r²SCAN gives the (010) facet of monoclinic AgZnInTe₃ (Cm) (8.9 Å thick) an ionization energy of 5.33 eV.
r²SCAN predicts that the (010) surface of GeS2 (Fdd2) (9.4 Å film) has an ionization energy of 6.50 eV.
r²SCAN predicts that the (010) facet of orthorhombic ScAsTe (Pnma) (7.8 Å thick) has an ionization energy of 4.80 eV.
TASK gives a two-dimensional structure of monoclinic Hf₂Sn₃S₉Se (Cm) (2 monolayers) an ionization energy of 6.72 eV.
HSE predicts that the (010) facet of orthorhombic Hf₂N₂Se (Immm) (12.3 Å thick) has an ionization energy of 5.79 eV.
GGA-PBEsol predicts that the (010) facet of orthorhombic ordered Sn₀.₅Si₀.₅O₂ (Cmmm) (6.4 Å thick) has an ionization energy of 7.59 eV.
r2SCAN+rVV10 gives the (010) facet of monoclinic RuP₄ (4.7 Å thick) an ionization energy of 5.46 eV.
r2SCAN+D3(BJ)-ATM gives the (100) facet of tetragonal ZrSnO₄ (I4̄m2) (5.9 Å thick) an ionization energy of 6.58 eV.
r2SCAN+SOC gives the (11-20) surface of CsLaSTe (R3m) (11.2 Å film) an ionization energy of 3.98 eV.
r²SCAN gives the (001) facet of tetragonal CsTcO₄ (3.5 Å thick) an ionization energy of 7.76 eV.
rev-vdW-DF2 gives a sheet of Mg3Sn5O8 (Cmm2) (1 layer) (remark: doubtful) an ionization energy of 5.08 eV.
r2SCAN+rVV10 predicts that the (112̄0) facet of rhombohedral CsAcS₂ (R3m) (6.6 Å thick) has an ionization energy of 4.01 eV.
HSE predicts that the (112̄0) facet of trigonal ordered Sr₀.₅Ca₀.₅CuP (P3̄m1) (6.0 Å thick) has an ionization energy of 4.19 eV.
r²SCAN gives the (010) facet of monoclinic Ag₂CdSiSSe₃ (Cm) (8.2 Å thick) an ionization energy of 5.99 eV.
r²SCAN gives the (001) facet of triclinic CuZn₂P₂O₈ (P1̄) (12.3 Å thick) an ionization energy of 7.61 eV.
MS-PBEl gives the (010) facet of monoclinic ordered Ga₀.₅Al₁.₅NP (Cm) (3.5 Å thick) an ionization energy of 5.67 eV.
HISS+SOC gives the (100) facet of tetragonal InGaWO₆ (P4̄2₁m) (9.4 Å thick) an ionization energy of 9.25 eV.
optPBE-vdW predicts that the (100) facet of orthorhombic ordered Cd₀.₅Zn₀.₅O (Pna2₁) (11.8 Å thick) has an ionization energy of 5.66 eV.
GGA-PBEsol predicts that the (100) facet of orthorhombic PbCdSnTe₃ (Imm2) (4.4 Å thick) has an ionization energy of 4.48 eV.
GGA-PBEsol gives the (100) facet of tetragonal Na₃GaI₄ (I4/mmm) (6.4 Å thick) an ionization energy of 4.92 eV.
LDA gives the (112̄0) facet of rhombohedral CuHfNS (R3̄m) (9.0 Å thick) an ionization energy of 5.37 eV.
GGA-PBEsol predicts that the (110) facet of cubic Rb₂KRhF₆ (Fm3̄m) (6.3 Å thick) has an ionization energy of 4.16 eV.
HSE06+D3 predicts that a two-dimensional structure of triclinic GaSe₂ (P1̄) (1 ML) has an ionization energy of 5.23 eV.
HSE predicts that the (100) facet of monoclinic AgPb₂ClBr₄ (C2/m) (5.9 Å thick) has an ionization energy of 6.48 eV.